Computed values

With rev-vdW-DF2, we obtain for cyclo[C(C(C)(CH3))CHCC(C)CHCH]_ad → cyclo[C(C(C)(CH2))CHCC(C)CHCH]_ad + H_ad on the (10-11) surface of Ru a transition-state C–H bond length for the bond being broken of 1.42 angstrom, an imaginary frequency of the transition state (magnitude, rigid slab) of 778 cm^-1, a net charge on the adsorbate at the saddle point (Bader partitioning) of -1.75 e and a ΔZPE‡ (forward) of -0.21 eV. With rev-vdW-DF2, we obtain for cyclo[C(CHC)CHCHCHCH]_ad + O_ad → cyclo[C(CC)CHCHCHCH]_ad + OH_ad on the (110) surface of Mo a transition-state C–H bond length for the bond being broken of 1.63 angstrom, a H-O bond length in the transition state (forming bond) of 1.22 angstrom, an imaginary frequency of the transition state (magnitude, rigid slab) of 1476 cm^-1, a net charge on the adsorbate at the saddle point (Bader partitioning) of -2.61 e and a ΔZPE‡ (forward) of -0.14 eV.